At the r2SCAN meta-GGA level, monoclinic As2 K1 O8 Ta1 [C2/m, monoclinic] shows a mean Bader atomic volume of potassium of 21.0 Å^3, a mean Bader atomic volume of tantalum of 8.9 Å^3, a mean Bader atomic volume of arsenic of 8.2 Å^3 and a mean Bader atomic volume of oxygen of 17.1 Å^3.
According to r2SCAN meta-GGA, monoclinic Co1 Ni1 S4 [P21/c, monoclinic] has a mean Bader atomic volume of nickel of 10.3 Å^3, a mean Bader atomic volume of cobalt of 9.9 Å^3 and a mean Bader atomic volume of sulfur of 17.0 Å^3.
At the r2SCAN+rVV10 level, GdZnInTe3 [Cmcm] shows a mean Bader atomic volume of gadolinium of 18.5 Å^3, a mean Bader atomic volume of zinc of 16.1 Å^3, a mean Bader atomic volume of indium of 29.3 Å^3 and a mean Bader atomic volume of tellurium of 41.1 Å^3.
At the r2SCAN meta-GGA level, rhombohedral Pd4 Zn1 [R-3m, rhombohedral] shows a mean Bader atomic volume of palladium of 15.5 Å^3 and a mean Bader atomic volume of zinc of 11.2 Å^3.
According to r2SCAN meta-GGA, tetragonal Cu1 P1 Pd5 [P4/mmm, tetragonal] has a mean Bader atomic volume of palladium of 15.6 Å^3, a mean Bader atomic volume of copper of 11.7 Å^3 and a mean Bader atomic volume of phosphorus of 11.9 Å^3.
At the r2SCAN meta-GGA level, tetragonal Au3 Ca2 Ga4 Sn1 [P-4m2, tetragonal] shows a mean Bader atomic volume of calcium of 14.7 Å^3, a mean Bader atomic volume of gold of 27.8 Å^3, a mean Bader atomic volume of gallium of 17.9 Å^3 and a mean Bader atomic volume of tin of 24.3 Å^3.
At the r2SCAN meta-GGA level, tetragonal Ir2 Mn1 Pt1 [P4/mmm, tetragonal] shows a mean Bader atomic volume of manganese of 9.1 Å^3, a mean Bader atomic volume of iridium of 16.0 Å^3 and a mean Bader atomic volume of platinum of 16.0 Å^3.
According to r2SCAN meta-GGA, cubic Cr1 Ni3 Se4 [P-43m, cubic] has a mean Bader atomic volume of nickel of 13.5 Å^3, a mean Bader atomic volume of chromium of 10.4 Å^3 and a mean Bader atomic volume of selenium of 26.4 Å^3.
At the r2SCAN meta-GGA level, SrNi3Sn2 [P63/mmc] shows a mean Bader atomic volume of strontium of 20.4 Å^3, a mean Bader atomic volume of nickel of 15.3 Å^3 and a mean Bader atomic volume of tin of 25.3 Å^3.
According to r2SCAN meta-GGA, triclinic Ag5 In2 Sn2 [P-1, triclinic] has a mean Bader atomic volume of silver of 19.5 Å^3, a mean Bader atomic volume of indium of 21.4 Å^3 and a mean Bader atomic volume of tin of 23.6 Å^3.
At the r2SCAN meta-GGA level, monoclinic Li2 Pb1 S3 Se1 Si1 [Cm, monoclinic] shows a mean Bader atomic volume of lithium of 3.9 Å^3, a mean Bader atomic volume of lead of 25.2 Å^3, a mean Bader atomic volume of silicon of 6.1 Å^3, a mean Bader atomic volume of selenium of 35.4 Å^3 and a mean Bader atomic volume of sulfur of 31.7 Å^3.
According to r2SCAN+rVV10, YOAt [P4/nmm] has a mean Bader atomic volume of yttrium of 14.0 Å^3, a mean Bader atomic volume of oxygen of 13.3 Å^3 and a mean Bader atomic volume of astatine of 47.2 Å^3.
According to r2SCAN+U, tetragonal Ca2 Cl2 Cu2 Eu1 O4 [I4/mmm, tetragonal] has a mean Bader atomic volume of calcium of 12.6 Å^3, a mean Bader atomic volume of europium of 15.1 Å^3, a mean Bader atomic volume of copper of 10.3 Å^3, a mean Bader atomic volume of oxygen of 12.0 Å^3 and a mean Bader atomic volume of chlorine of 27.2 Å^3.
At the r2SCAN meta-GGA level, orthorhombic Cu9 Ga2 La3 [Immm, orthorhombic] shows a mean Bader atomic volume of lanthanum of 21.1 Å^3, a mean Bader atomic volume of copper of 16.2 Å^3 and a mean Bader atomic volume of gallium of 16.7 Å^3.
According to r2SCAN+rVV10, tetragonal Se1 Te1 Zn2 [P-4m2, tetragonal] has a mean Bader atomic volume of zinc of 15.7 Å^3, a mean Bader atomic volume of tellurium of 38.0 Å^3 and a mean Bader atomic volume of selenium of 31.5 Å^3.
According to r2SCAN meta-GGA, MnSnVSe3 [Cmcm] has a mean Bader atomic volume of manganese of 13.3 Å^3, a mean Bader atomic volume of tin of 28.2 Å^3, a mean Bader atomic volume of vanadium of 11.0 Å^3 and a mean Bader atomic volume of selenium of 28.7 Å^3.
At the r2SCAN meta-GGA level, Hf6RhZn5 [Immm] shows a mean Bader atomic volume of hafnium of 15.9 Å^3, a mean Bader atomic volume of rhodium of 23.7 Å^3 and a mean Bader atomic volume of zinc of 18.4 Å^3.
According to r2SCAN meta-GGA, tetragonal Ga2 Ni2 Zr1 [P4/nmm, tetragonal] has a mean Bader atomic volume of zirconium of 14.8 Å^3, a mean Bader atomic volume of nickel of 14.8 Å^3 and a mean Bader atomic volume of gallium of 14.6 Å^3.
At the r2SCAN meta-GGA level, orthorhombic Sc6 Sn5 [Ibam, orthorhombic] shows a mean Bader atomic volume of scandium of 13.0 Å^3 and a mean Bader atomic volume of tin of 35.9 Å^3.
According to r2SCAN meta-GGA, Li5Pd6Ge [Cmmm] has a mean Bader atomic volume of lithium of 3.0 Å^3, a mean Bader atomic volume of palladium of 21.5 Å^3 and a mean Bader atomic volume of germanium of 13.5 Å^3.
At the r2SCAN meta-GGA level, Rh4GeAs3 [Pm] shows a mean Bader atomic volume of rhodium of 15.6 Å^3, a mean Bader atomic volume of germanium of 14.0 Å^3 and a mean Bader atomic volume of arsenic of 15.7 Å^3.
At the r2SCAN meta-GGA level, tetragonal Hf1 Rh4 [I4/m, tetragonal] shows a mean Bader atomic volume of hafnium of 11.8 Å^3 and a mean Bader atomic volume of rhodium of 15.7 Å^3.
According to r2SCAN meta-GGA, Ba2Sr8Mg [P4/mmm] has a mean Bader atomic volume of barium of 51.7 Å^3, a mean Bader atomic volume of strontium of 54.1 Å^3 and a mean Bader atomic volume of magnesium of 81.1 Å^3.
According to r2SCAN meta-GGA, tetragonal Ba1 Ca1 [P4/nmm, tetragonal] has a mean Bader atomic volume of barium of 54.9 Å^3 and a mean Bader atomic volume of calcium of 54.8 Å^3.